compound; case; functional; remark; result
Ru (0001), bare; "tricarbonyl(trimethylenemethane)ruthenium adsorbed on a full inhibitor layer of pyridine (bound by pyridine → pyridine*; 2.5 per nm²), 1.57 nm² cell"; transition-state theory on optB88-vdW//r²SCAN+rVV10; "not checked against measurements; with estimated vibrations"; "Arrhenius activation energy of molecular desorption (250 °C) 0.62 eV; log10 of the rate constant of molecular desorption in s⁻¹ (150 °C) 10.1; log10 of the rate constant of molecular desorption in s⁻¹ (250 °C) 11.6; log10 of the rate constant of molecular desorption in s⁻¹ (350 °C) 12.5"
non-crystalline SiO2 with 4.1 surface OH groups per square nanometer; "bis(acetylacetonato)dicarbonylruthenium adsorbed on a full inhibitor layer of bis(dimethylamino)dimethylsilane (bound by SiMe2(NMe2)2 + H* → SiC4H12N* + C2H7N; 2.1 per nm²), less one molecule per cell,, 1.45 nm² cell"; transition-state theory on optB88-vdW//r²SCAN+rVV10; "not checked against measurements; one patch of a glass that a learned potential made; the reference layer relaxed to a lower form; the slab has a lower form; with estimated vibrations"; "Arrhenius activation energy of molecular desorption (250 °C) 1.42 eV; log10 of the rate constant of molecular desorption in s⁻¹ (150 °C) 1.7; log10 of the rate constant of molecular desorption in s⁻¹ (250 °C) 5.0; log10 of the rate constant of molecular desorption in s⁻¹ (350 °C) 7.2"
non-crystalline HfO2 with 6.7 surface OH groups per square nanometer; "bis(cyclopentadienyl)dimethylhafnium adsorbed on a full inhibitor layer of trimethoxy(propyl)silane (bound by Si(nPr)(OMe)3 + H* → SiC5H13O2* + CH4O; 2.5 per nm²), less one molecule per cell,, 1.19 nm² cell"; transition-state theory on rev-vdW-DF2//r²SCAN+rVV10; "not checked against measurements; one patch of a glass that a learned potential made; with estimated vibrations"; "Arrhenius activation energy of molecular desorption (250 °C) 0.80 eV; log10 of the rate constant of molecular desorption in s⁻¹ (150 °C) 8.2; log10 of the rate constant of molecular desorption in s⁻¹ (250 °C) 10.1; log10 of the rate constant of molecular desorption in s⁻¹ (350 °C) 11.3"
Mo (110), bare; tricarbonyl(1,3-cyclohexadiene)ruthenium adsorbed, 1.12 nm² cell; transition-state theory on optB88-vdW//r²SCAN+rVV10; not checked against measurements; "Arrhenius activation energy of molecular desorption (250 °C) 4.87 eV; log10 of the rate constant of molecular desorption in s⁻¹ (150 °C) -36.6; log10 of the rate constant of molecular desorption in s⁻¹ (250 °C) -25.5; log10 of the rate constant of molecular desorption in s⁻¹ (350 °C) -18.0; log10 of the rate constant of molecular desorption in s⁻¹ (450 °C) -12.6"
W (110), bare; "MoCl5 adsorbed on a full inhibitor layer of trimethylamine (bound by NMe3 → C3H8N* + ½ H2; 3.4 per nm²), 1.48 nm² cell"; transition-state theory on r²SCAN+rVV10; "not checked against measurements; with estimated vibrations"; "Arrhenius activation energy of molecular desorption (400 °C) 3.67 eV; log10 of the prefactor of molecular desorption in s⁻¹ (400 °C) 18.7; log10 of the rate constant of molecular desorption in s⁻¹ (250 °C) -16.7; log10 of the rate constant of molecular desorption in s⁻¹ (400 °C) -8.8; log10 of the rate constant of molecular desorption in s⁻¹ (550 °C) -3.8"
NH2/NH-terminated amorphous Si3N4 (4.3 NH2/nm², 4.3 NH/nm²); "(cyclopentadienyl)trimethoxohafnium adsorbed on a full inhibitor layer of acetic acid (bound by AcOH + NH2* → C2H3O2* + NH3; 4.3 per nm²), less one molecule per cell,, 1.16 nm² cell"; transition-state theory on optB88-vdW//r²SCAN+rVV10; "not checked against measurements; one patch of a glass that a learned potential made; the slab has a lower form; with estimated vibrations"; "Arrhenius activation energy of molecular desorption (250 °C) 1.12 eV; log10 of the rate constant of molecular desorption in s⁻¹ (150 °C) 4.9; log10 of the rate constant of molecular desorption in s⁻¹ (250 °C) 7.5; log10 of the rate constant of molecular desorption in s⁻¹ (350 °C) 9.2"
amorphous Al2O3 with 7.2 OH per nm²; "HfCl4 adsorbed on a full inhibitor layer of acetic acid (bound by AcOH + OH* → C2H3O2* + H2O; 5.4 per nm²), less one molecule per cell,, 1.11 nm² cell"; transition-state theory on optB88-vdW//r²SCAN+rVV10; "not checked against measurements; one patch of a glass that a learned potential made; the reference layer relaxed to a lower form; the slab has a lower form; with estimated vibrations"; "Arrhenius activation energy of molecular desorption (250 °C) 1.70 eV; log10 of the rate constant of molecular desorption in s⁻¹ (150 °C) -2.1; log10 of the rate constant of molecular desorption in s⁻¹ (250 °C) 1.8; log10 of the rate constant of molecular desorption in s⁻¹ (350 °C) 4.4"
bare TiN(100); "bis(cyclopentadienyl)ruthenium adsorbed on a full inhibitor layer of bis(dimethylamino)dimethylsilane (bound by SiMe2(NMe2)2 → SiC4H12N* + C2H6N*; 1.1 per nm²), less one molecule per cell,, 1.78 nm² cell"; transition-state theory on r²SCAN+rVV10; "not checked against measurements; with estimated vibrations"; "Arrhenius activation energy of molecular desorption (250 °C) 0.73 eV; log10 of the prefactor of molecular desorption in s⁻¹ (250 °C) 16.3; log10 of the rate constant of molecular desorption in s⁻¹ (150 °C) 7.6; log10 of the rate constant of molecular desorption in s⁻¹ (250 °C) 9.3; log10 of the rate constant of molecular desorption in s⁻¹ (350 °C) 10.4"